r2SCAN+rVV10 run on single Cu atom on freestanding pristine monolayer 1T-PtS2 (remark: this method missed its lab check) finished: E_ads at the most favorable site, referenced to the isolated atom, positive for binding = 2.25 eV, relative energy of the permeation transition state (reference: isolated atom) = -0.06 eV, most favorable site energy measured from bulk copper = 1.89 eV, saddle-point energy for Cu permeation through the sheet, relative to bulk Cu = 4.08 eV
HSE06 ΔSCF on r2SCAN+rVV10 geometries run on a-InGaZnO4 (6.9 OH/nm²), surface Ga atom (bonded to 3 O, and to O of the adsorbate; 1.3 Å below the adsorbate-free surface's top heavy atom) beside intact adsorbed hexafluoroacetylacetone (enol), areal coverage of 0.86 per square nanometer (remark: its lab check passed, but had no case like this; one small patch, and a learned potential made the glass; the surface is metastable, as it has a lower form; at best metastable, as a reacted form is lower; a bond of the surface opens) finished: Ga 2p3/2 core-level shift with respect to the substrate line = 0.90 eV
HSE06 on r2SCAN+rVV10 geometries run on antipolar Pbca ZrO2 co-doped with 3.12% Ga on the cation sublattice and 1.56% F on the anion sublattice, stress-free, Zr31GaO63F SQS supercell, one configuration (remark: not checked against measurements) finished: highest occupied energy level vs. that of the polar Pca2_1 polymorph, aligned on the anions = -0.11 eV, conduction band minimum relative to that of the polar Pca21 phase (aligned at the anions) = -0.26 eV
RPBE run on O2 adsorbed on the clean C54 TiSi2(001) surface, associative (non-dissociative) adsorption at 0.64 nm⁻² (remark: not checked against measurements; the thin slab distorts; the surface is metastable, as it has a lower form; at best metastable, as a reacted form is lower in r2SCAN+rVV10) finished: E_slab+ads − E_slab − E_ads,free = -2.94 eV